{"formula": "In2S", "sg": "Cmcm", "case": "-4.5% biaxial strain in the (001) plane, other dimensions held", "xc": "DFT-HSE06", "remark": "without LO-TO splitting", "highest Γ-point phonon frequency [cm-1]": 207}
{"formula": "Au9NiPt2", "sg": "C2/m", "case": "under biaxial strain of +3% in the (001) plane", "xc": "HSE12", "avg. in-plane stress (+ = tension) [GPa]": 4.503}
{"formula": "ordered AgBr0.2I0.8", "sg": "I4/mmm", "case": "under biaxial strain of +2% in the (110) plane", "xc": "DFT-r2SCAN", "energy difference ΔE with respect to the unstrained lattice [meV atom⁻¹]": 3.523, "avg. in-plane stress (+ = tension) [GPa]": 0.946}
{"formula": "Cs4HgP2", "sg": "R-3m", "xc": "evGW0@r2SCAN", "theoretical energy band gap [eV]": 1.60}
{"formula": "Ba2Nb2O7", "sg": "C2/m", "case": "+3% strain applied along the [010] axis", "xc": "DFT-r2SCAN", "longest O–neighbour distance in the first coordination sphere [Å]": 1.931, "mean lateral strain ε_lat [%]": -1.171}
{"formula": "Au4HfMn", "sg": "P4/mmm", "case": "external pressure of 8 GPa", "xc": "DFT-HSE06", "remark": "without LO-TO splitting", "highest Γ-point phonon frequency [cm-1]": 195}
{"formula": "BeCdSe2", "sg": "Cm", "case": "under biaxial strain of -0.75% in the (010) plane", "xc": "DFT-PBEsol", "theoretical minimum vertical band gap [eV]": 1.574}
{"formula": "hexagonal close-packed Ru", "case": "-1% strain applied along the [1-100] axis", "xc": "EAM (force field)", "remark": "without LO-TO splitting", "highest Γ-point phonon frequency [cm-1]": 319}
{"formula": "In5NP4", "sg": "R3m", "case": "uniaxially strained by +3% along [0001], zero transverse strain", "xc": "HISS", "energy difference ΔE with respect to the unstrained lattice [meV atom⁻¹]": 10.87, "uniaxial tensile stress (negative in compression) [GPa]": 5.037}
{"formula": "ordered MgSn0.5Ge0.5O3", "sg": "C2/m", "xc": "SCAN+rVV10", "formation energy [eV/atom]": -2.29}
{"formula": "L12 Ir3V", "case": "uniaxially strained by +3% along [001], zero transverse strain", "xc": "SevenNet-l3i5 (machine-learned potential)", "remark": "without LO-TO splitting", "highest Γ-point phonon frequency [cm-1]": 162}
{"formula": "FeINaO6", "sg": "P312", "xc": "DFT-PBEsol", "magnetization M [μB/atom]": 0.22}
{"formula": "C4HfSnTi2", "sg": "P3m1", "xc": "DFT (LDA)", "theoretical energy band gap [eV]": 0.78}
{"formula": "AlCu2S3ScSe", "sg": "P1", "xc": "DFT-PBEsol", "lowest q = 0 optical phonon frequency ν_opt (minus sign if imaginary) [cm-1]": 63.05, "⟨ε_∞⟩": 8.455, "static refractive index n(0) averaged over directions": 2.908}
{"formula": "AtBe2P", "sg": "I-42d", "xc": "PET-MAD-S 1.6+D3(BJ) (machine-learned potential)", "formation energy [eV/atom]": -0.30}
{"formula": "Au2Ti5V", "sg": "P-4m2", "xc": "DFT-PBEsol", "cell volume per atom [Å3/atom]": 15.6}
{"formula": "CdSSe2Zn2", "sg": "Cm", "case": "+2% strain applied along the [100] axis", "xc": "DFT-PBEsol", "energy difference ΔE with respect to the unstrained lattice [meV atom⁻¹]": 2.387, "uniaxial tensile stress (negative in compression) [GPa]": 1.678}
{"formula": "Cd2InNaS2Se2", "sg": "Fmm2", "xc": "DFT-HSE06", "formation energy [eV/atom]": -0.84}
{"formula": "AgClO2Sr2", "sg": "R-3m", "xc": "DFT-PBEsol", "C33 [GPa]": 86.70, "C44 [GPa]": 15.01, "Poisson's ratio ν_H in the Hill approximation": 0.349, "longitudinal sound speed in the polycrystalline material [km/s]": 4.221, "polycrystalline transverse sound velocity [km/s]": 2.033, "θ_D from elastic constants [K]": 243.9}
{"formula": "O2Sn", "sg": "I4/m", "case": "same cell size and shape as PbO2", "xc": "DFT-r2SCAN", "lowest q = 0 optical phonon frequency ν_opt (minus sign if imaginary) [cm-1]": 77.16}
{"formula": "Ta2W3N5", "sg": "P-6m2", "xc": "DFT-PBEsol", "cell volume per atom [Å3/atom]": 10.3}
{"formula": "FePb", "sg": "P6/mmm", "xc": "DFT-PBEsol", "formation energy [eV/atom]": 0.34}
{"formula": "Ag3In", "sg": "Pmm2", "xc": "DFT (LDA)", "remark": "doubtful: the k-mesh, or the interpolation on it, may be too coarse", "density of states N(E) averaged over approximately E_F ± 0.2 eV [states/eV per atom]": 0.284}
{"formula": "S3SeSnW", "sg": "P3m1", "xc": "rVV10", "formation energy [eV/atom]": -0.38}
{"formula": "Y2HfN3", "sg": "C2/m", "xc": "SCAN+rVV10", "cell volume per atom [Å3/atom]": 13.2}
{"formula": "AsIn6P5", "sg": "C222", "xc": "PET-MAD-S 1.6 (machine-learned potential)", "remark": "without LO-TO splitting", "highest Γ-point phonon frequency [cm-1]": 324}
{"formula": "ordered Mg0.25Hg0.25Zn0.5Te0.5Se0.5", "sg": "C2", "xc": "r2SCAN+D4", "⟨ε_∞⟩": 7.255, "static refractive index n(0) averaged over directions": 2.693}
{"formula": "Nb3NiMo4", "sg": "P4/mmm", "xc": "AM05", "density of states N(E) averaged over approximately E_F ± 0.2 eV [states/eV per atom]": 0.807}
{"formula": "InGaN2", "sg": "P-4m2", "xc": "PET-MAD-S 1.6+D3(BJ) (machine-learned potential)", "average lattice thermal conductivity at room temperature [W/m·K]": 95.97, "in-plane (⊥ c) lattice thermal conductivity at room temperature [W/m·K]": 106.6, "lattice thermal conductivity parallel to c (300 K) [W/m·K]": 74.75, "average κ_L at room temperature (isotopically pure) [W/m·K]": 102.4}
{"formula": "CoFeSiTa", "sg": "F-43m", "xc": "PBEsol+SOC", "density of states N(E) averaged over approximately E_F ± 0.2 eV [states/eV per atom]": 0.278, "largest on-site spin moment [μ_B]": 1.062, "max. abs. orbital moment on a single atom [μ_B]": 0.062}
{"formula": "CSi7", "sg": "I-42m", "xc": "DFT-PBEsol", "bulk modulus B [GPa]": 114}
{"formula": "Ni5Pd3Ag2", "sg": "C2", "xc": "DFT-HSE06", "remark": "doubtful: the cell isn't fully relaxed", "cell volume per atom [Å3/atom]": 14.2}